Computed values

| crystal | space group | functional | result |
|---|---|---|---|
| MgZr2N | R3m | r2SCAN | volume 18 Å³ per atom |
| tetragonal rhodium palladium platinum antimonide (RhPdPtSb) | P4/nmm | r2SCAN | states at the Fermi level per eV per atom of its element (Rh 4d) 0.50; states at the Fermi level per eV per atom of its element (Pd 4d) 0.31; states at the Fermi level per eV per atom of its element (Pt 5d) 0.28; states at the Fermi level per eV per atom of its element (Sb 5s) 0.035; states at the Fermi level per eV per atom of its element (Sb 5p) 0.19 |